Compound & Space group & Case & Theory & Remark & Result \\
\hline
Sr9Cu2Zn4O14 & C2/m & V_Sr center, 4i Wyckoff site with reduced coordinates (0.19, 0, 0.07) & r²SCAN with HSE06 band edges & further charges may be stable & emission width at 300 K (electron capture at charge -1) 0.55 eV \\
MnGa4 & Im-3m & (100) surface, ending in Mn over 4 Ga & r2SCAN & - & work function 3.63 eV \\
Si2N2O & Cmc21 & B on Si's site next to interstitial H & r2SCAN & B_Si–H_i(-2) is lower with its parts further apart & metastable transition level above valence band (-1/-2) 3.32 eV \\
sapphire (aluminium oxide) & - & C_Al–Ga_Al & PBE0 & C_Al–Ga_Al(-4) has rearranged away from the named sites; the host may rearrange around C_Al–Ga_Al(-4); C_Al–Ga_Al(-4) may not be converged; C_Al–Ga_Al(-5) can rearrange into a lower defect; C_Al–Ga_Al(-5) has rearranged away from the named sites; the host may rearrange around C_Al–Ga_Al(-5); some electrons of C_Al–Ga_Al(-5) may be the host's own; C_Al–Ga_Al(-5) may not be converged & transition level above valence band (-4/-5) 8.30 eV \\
NaTb(SO4)2·H2O & P3121 & (10-10) surface, ending in O over O and O, from the bulk band edges & HSE06 & 4f levels left out & ionization potential 9.04 eV \\
Ge0.257Sr0.743Te & Fm-3m & chemically disordered alloy & r²SCAN+rVV10 & - & mean nearest neighbour distances (Ge–Te) 3.19 Å; mean nearest neighbour distances (Sr–Te) 3.31 Å \\
(111) Ru2MnAl surface & Fm-3m & top layer half a layer of Ru, then Mn & r2SCAN & - & work function 4.32 eV \\
lithium scandate & I41/amd & Mg_Li center & r²SCAN with HSE06 band edges & further charges may be stable & zero phonon line (hole capture at charge 0) 5.27 eV; relaxation energy (hole capture at charge 0) 0.92 eV; mean phonon energy (hole capture at charge 0) 66 meV; lower bound on the Huang Rhys factor (hole capture at charge 0) 13.8; classical barrier to nonradiative capture (hole capture at charge 0) 5.15 eV; emission peak if radiative (hole capture at charge 0) 4.35 eV \\